Simulation summary

crystal & symmetry & case & method & remark & result \\
\hline
monoclinic zirconium(IV) oxide & P2_1/c & La-on-Zr substitution neighboring the O vacancy, charge -2, spin 1/2, on the O site with 3 Zr at a mean 2.09 Å, about C1 symmetry, nucleus: Zr with 6 O at 2.05 to 2.35 Å, 3.31 Å from the atom with the most spin & PBEsol on HSE06 geometries & - & local spin population from Voronoi analysis 0.024 electrons \\
zinc monoxide (ZnO) & P6_3mc & cleavage fracture on (0001) planes, wz, cut across a 1.98 Å interplanar spacing, Zn/O terminations on opposite sides & r²SCAN & - & surface broken bond density D_b 11.0 per nm²; constrained (uniaxial-strain) modulus M normal to the plane 220 GPa \\
elemental silicon (Si) & - & Ru at an interstitial site, spin-polarized, total moment 1 μB at charge state +1 and 2 μB at charge state 0 & r²SCAN & one charge would lose its carrier to a band; such barriers missed their lab check, and real ones can be far lower & classical h⁺ capture barrier (CCD curve crossing, q_initial = 0) 0.06 eV; Marcus activation energy for hole capture by the defect in charge state 0 0.06 eV \\
zinc-blende ZnS & F-43m & interstitial Cu & DD-RSH-CAM & - & shortest Cu–S separation, defect charge +1 2.35 Å \\